Calculated properties

In5GaAlN7 in R3m, #160, uniaxial [0001] strain of -1.5%
functional: DFT-r2SCAN
calculated minimum direct band gap: 1.196 eV

Sn2PSe2 in R-3m, #166
functional: r2SCAN+D3(BJ)
remark: doubtful: it includes the strain energy of another functional's geometry
formation energy: -0.29 eV per atom

Sc3CoIn2 in P4/mmm, #123, pressure: 15 GPa
functional: DFT (LDA)
DOS within ~0.2 eV of EF: 0.738 states/eV per atom
near-EF spin polarization: -1.01 %

BaFeMnP2 in I-4m2, #119
functional: MACE-MPA-0 (machine-learned potential)
polycrystalline shear modulus in the Voigt-Reuss-Hill approximation: 47.51 GPa
Hill Young's modulus EH: 120.3 GPa
ω_max(Γ) of the simulation cell: 333.9 cm^-1
VRH Poisson's ratio: 0.266
polycrystalline longitudinal sound velocity: 5.148 km/s
shear sound speed (polycrystalline): 2.906 km/s

Ni2Pd4Cu3Sn3 in P3m1, #156, pressure: 6 GPa
functional: SCAN
DOS within ~0.4 eV of EF: 0.440 states/eV per atom

Ag5Pt4Ni in Pmmm, #47
functional: DFT-PBEsol
min. optical phonon freq. at Γ (imag. as negative): 17.80 cm^-1

arsenic triselenide, isolated sheet, both in-plane lattice constants changed by -1.2%
functional: DFT-PBEsol
min. optical phonon freq. at Γ (imag. as negative): 47.70 cm^-1

C16H6Cl2N4 in P21/c, #14
functional: HSE06+D3(BJ)
effective mass of electrons: 2.65 mₑ

La2CuN3 in Immm, #71, -1.2% (100) biaxial strain
functional: DFT-r2SCAN
cell volume per atom: 14.8 Å^3/atom

NiPt2Cu3 in Pmmm
functional: HSE12s
remark: doubtful
cell volume per atom: 13.3 Å^3/atom

Zn4GeSb3 in Pm-3m
functional: DFT-r2SCAN
formation energy: 0.19 eV per atom

Au2Pd4Sn3 in P-1, #2
functional: OFR2
DOS within ~0.2 eV of EF: 0.416 states/eV per atom

Hf3TaS2Te5Se in Pm, #6, (010) plane strained biaxially by +3%, remaining dimensions unchanged
functional: r2SCAN+D3(BJ)
average distance from each atom to its closest neighbor: 2.680 Å
minimum first-shell distance around Ta: 2.596 Å
maximum distance from Ta to its first-shell neighbors: 2.873 Å

Sc3CoAg2 in P4/mmm, #123, (001) plane strained biaxially by +2.25%, remaining dimensions unchanged
functional: MS0
calculated Eg: 0.00 eV

Pb4STe3 in R-3m
functional: DFT-PBEsol
harmonic mean of the directional hole effective masses: 0.129 mₑ

ordered Mg0.5Hg0.5S in P21/m, #11
functional: rev-vdW-DF2
effective mass of electrons: 0.20 mₑ

ZrHfSe2Te2 in P2/m, #10, uniaxial [100] strain of +1.5%
functional: HISS
calculated minimum direct band gap: 0.487 eV

Nb3Ru in Pm-3n, #223
functional: DFT-PBEsol
DOS within ~0.2 eV of EF: 0.726 states/eV per atom

BeZn3Te3S in R3m, #160
functional: HISS+SOC
calculated Eg: 2.19 eV

MoZrSeTe3 in P3m1, #156
functional: DFT-HSE06
DOS within ~0.4 eV of EF: 0.175 states/eV per atom

ScPd3B in Pm-3m, #221, same cell size and shape as LaPd3B
functional: DFT-r2SCAN
VRH Poisson's ratio: 0.442

Mg2Cd2ZnSe5 in R3m, #160
functional: DFT-r2SCAN
effective mass of electrons: 0.23 mₑ

CdPb4Se5 in I4/mmm, #139
functional: PET-OMat-S (machine-learned potential)
bulk modulus B0: 42 GPa

GaAl3As2P2 in Pm, -1.5% uniaxial strain along [010]
functional: DFT-PBEsol
cell volume per atom: 21.4 Å^3/atom

Ni3Sn in P63/mmc, at 8 GPa
functional: DFT-r2SCAN
DOS within ~0.2 eV of EF: 0.528 states/eV per atom

C8H12N4 in P-1, #2, [001] axis strained by +2.4%, remaining dimensions unchanged
functional: HSE06+D3
effective mass of electrons: 3.44 mₑ

C18H18Br2N2O2 in P-1
functional: r2SCAN+D3(BJ)
maximum distance from Br to its first-shell neighbors: 1.904 Å

CsCo2Se2 in I4/mmm, #139
functional: PBEsol+DMFT
largest persistent d-electron local moment in the paramagnet: 0.636 μ_B
largest instantaneous d-shell moment m_inst: 1.581 μ_B
quasiparticle mass enhancement: 1.868

Sr2CoH5 in I4mm, #107
functional: DFT-PBEsol
harmonic mean of the directional hole effective masses: 1.194 mₑ
polycrystalline shear modulus in the Voigt-Reuss-Hill approximation: 30.35 GPa
Hill Young's modulus EH: 74.75 GPa
elastic constant C11: 80.95 GPa
elastic constant C12: 35.59 GPa

ScTa5 in P-62m, at 1 GPa
functional: DFT-r2SCAN
DOS within ~0.2 eV of EF: 1.099 states/eV per atom
enthalpy difference with respect to the Cm structure: 75.38 meV/atom

ordered Ta2.75Nb0.25Cr in Pm-3m, #221, uniaxial [111] strain of -2%
functional: MS-B86bl
DOS within ~0.4 eV of EF: 1.199 states/eV per atom

tetracyanoethylene in P21/c, #14, pressure: 4 GPa
functional: rev-vdW-DF2
cell volume per atom: 12.4 Å^3/atom